- Nb2CN (space group P3m1), neutral C vacancy (site 2 of 2), 32-atom cell, from the pure elements: HSE06 hybrid DFT (remark: doubtful: it includes the strain energy of another functional's geometry) ΔEf 1.05 eV
- CaPbSn2O6 (space group Amm2, no. 38), neutral vacant O site (site 2 of 4), 30-atom host supercell, chemical potentials taken from the elemental phases: HSE06 hybrid DFT ΔEf 3.36 eV
- ScCo2NiC (space group P4/mmm), neutral Sc-on-Ni antisite, 30-atom cell, from the pure elements: r2SCAN meta-GGA (remark: doubtful: it includes the strain energy of another functional's geometry) ΔEf 0.37 eV
- ZrSi2C3 (space group Pmm2, no. 25), neutral vacant C site (site 4 of 4), 48-atom host supercell, chemical potentials taken from the elemental phases: DFT (PBEsol) ΔEf 2.95 eV
- Hf2Ta2Se7Te (space group Pm), neutral Ta interstitial, 24-atom cell, from the pure elements: DFT-LDA (remark: doubtful: it includes the strain energy of another functional's geometry) ΔEf -0.40 eV
- Ga6PAs2Sb3 (space group P3m1, no. 156), neutral Sb on the P site, 48-atom host supercell, chemical potentials taken from the elemental phases: DFT-LDA (remark: doubtful: it includes the strain energy of another functional's geometry) ΔEf 0.16 eV
- Nb2VCN2 (space group P3m1), neutral V vacancy (next to 3 C and 3 N), 48-atom cell, from the pure elements: HSE06 hybrid DFT (remark: doubtful: it includes the strain energy of another functional's geometry) ΔEf 4.19 eV
- half-Heusler HfRhAs, neutral Rh self-interstitial, 24-atom host supercell, chemical potentials taken from the elemental phases: vdW-DF-C09 (remark: doubtful: it includes the strain energy of another functional's geometry) ΔEf 1.76 eV
- Ti4TaRu3Cu2 (space group Cm, no. 8), neutral Ta on the Ti site (site 4 of 4), 30-atom host supercell, chemical potentials taken from the elemental phases: DFT (PBEsol) ΔEf 0.75 eV
- Ca2Zn4GeSi3 (space group P-4m2), neutral Ca vacancy, 30-atom cell, from the pure elements: r2SCAN meta-GGA ΔEf 2.86 eV
- MnAu7 (space group I4/mmm, no. 139), neutral Mn self-interstitial, in the gold-rich limit, using a cell of 32 atoms: optPBE-vdW (remark: doubtful: it includes the strain energy of another functional's geometry) ΔEf 2.94 eV
- SrMg11Ni (space group P-1, no. 2), neutral vacant Mg site (next to 10 Mg), 26-atom host supercell, chemical potentials taken from the elemental phases: DFT-LDA (remark: doubtful: it includes the strain energy of another functional's geometry) ΔEf 0.80 eV
- PdNb2S6 (space group C2/m, no. 12), neutral Pd on the S site (site 2 of 3), 27-atom host supercell, chemical potentials taken from the elemental phases: HSE06 hybrid DFT (remark: doubtful: it includes the strain energy of another functional's geometry) ΔEf 1.42 eV
- YInSe3 (space group R3c, no. 161), neutral vacant Y site, 30-atom host supercell, chemical potentials taken from the elemental phases: AM05 (remark: doubtful: it includes the strain energy of another functional's geometry) ΔEf 6.27 eV
- TaNbSn (space group I4mm, no. 107), neutral vacant Nb site, 27-atom host supercell, chemical potentials taken from the elemental phases: HSE06 hybrid DFT (remark: doubtful: it includes the strain energy of another functional's geometry) ΔEf 2.75 eV
- Au3Ag12In (space group P4/mmm, no. 123), neutral Kr at an interstitial site, 32-atom host supercell, chemical potentials taken from the elemental phases: DFT (PBEsol) ΔEf 7.59 eV